Mn substituting for Sc at the coincidence interface of Al3Sc(111) with N-terminated TiN(111), solute coverage 1 atom per 0.87 nm², 1:4 coincidence cell, 0° rotation, TiN strained -3.4% and -3.4% by RPBE (remark: the same calculation in r2SCAN missed its lab check; an idealized interface, with no sites tried inside the TiN; the conductor would break within itself first) -> Rice-Wang change in the work of separation per solute atom (negative if embrittling) (solute on the Al3Sc fracture surface) -0.22 eV
tetragonal AlInP2 in P-4m2, substitutional S impurity at the P site, chemical potentials referenced to the elemental phases by r2SCAN with HSE06 band edges (remark: not checked against measurements) -> formation energy with Fermi level in mid gap -0.48 eV, most stable charge with Fermi level in mid gap 1 e
bare (0001) face of beta-Si3N4, N atom (bonded to H and 2 Si, and to Si of the surface) of intact adsorbed SiMe3(NHSiMe3), adsorbed at an areal density of 0.67/nm² by HSE06 ΔSCF on r2SCAN+rVV10 geometries (remark: its lab check passed, but had no case like this; the surface is metastable, as it has a lower form; at best metastable, as a reacted form is lower) -> core-level N 1s binding energy (from the vacuum level of the adsorbate-free surface, calibrated to one measured line) 405.23 eV, core-level N 1s binding-energy shift (relative to the substrate's own line) 2.57 eV
amorphous oxide of In and Zn in the atomic ratio 1:1, Zn atom (bonded to 4 O; 3.74 Å from the defect) at an O vacancy with one H 2.3 Å away (charge -1; as H on metal; the missing O was bonded to 1 In and 3 Zn; the metals nearest to the vacant site are In at 1.9 Å, Zn at 2.0 Å, Zn at 2.2 Å, Zn at 2.2 Å and In at 3.0 Å) by LAK on r2SCAN geometries (remark: such values missed their lab check; a learned potential made the glass; it may ionize in a larger cell; metals trap two of the electrons, and in HSE06 such forms are almost never as stable as charge +1) -> quadrupole coupling C_Q of ⁶⁷Zn -22.4 MHz
sublimation Al2(tBu)4(CH5N2)2(s) → Al2(tBu)4(CH5N2)2(g) (CH5N2 has SMILES CN[NH-]), hypothetical molecular crystal isostructural with its gallium counterpart, space group P21/c, 4 formula units per primitive cell by r2SCAN+rVV10//rev-vdW-DF2 (remark: the same calculation in rev-vdW-DF2 missed its lab check on differences between like compounds) -> static sublimation energy (no vibrations) 150.3 kJ/mol, sublimation enthalpy at 298 K (estimated as the static energy minus 2RT) 145.4 kJ/mol
amorphous As2Se3 network, reaction Se-Se + H2O → Se-OH + H-Se of one molecule with one Se-Se bond, at one 2.36 Å bond picked for a low transition state, with the attacked Se bonded to 1 Se and 1 As, and the leaving Se to 1 Se and 1 As at an angle of 99° to the bond, with the molecule beside it, before it reacts by r2SCAN+rVV10 (remark: a learned potential made the glass) -> Bader charge of the attacked Se -0.17 e, Bader charge of the leaving Se -0.18 e, Bader charge of the molecule's O -1.27 e, Bader charge of the transferred H 0.61 e
fcc Cu Σ5(210)[001] STGB (Al on a host site at the boundary), GB coverage: 1 Al/(0.14 nm²), loading: tension along the GB normal, T: 0 K, lateral lattice: fixed, bicrystal: 30 sites, min. width: 3.6 Å, GB spacing: 12 Å by r2SCAN meta-GGA (remark: not checked against measurements; too small to tell from the scatter between runs) -> change in the ideal tensile strength from the clean boundary's 1.7 %
amorphous oxide of Ga and Zn in the atomic ratio 1:1, O atom (bonded to 2 Ga and 1 Zn; 3.41 Å from the defect) at an O vacancy (charge +2; the missing O was bonded to 4 Zn; nearest metals Zn at 1.8 Å, Zn at 2.1 Å, Zn at 2.4 Å, Zn at 2.5 Å and Ga at 3.0 Å) by r2SCAN meta-GGA (remark: not checked against measurements; a learned potential made the glass; without the cell's charged background, about 0.2 eV higher per unit of positive charge; with the core hole its sign may differ) -> initial-state O 1s binding-energy shift (relative to its element's mean in the defect-free film) 0.48 eV, initial-state O 1s binding-energy shift (relative to the same atom without the defect) -0.21 eV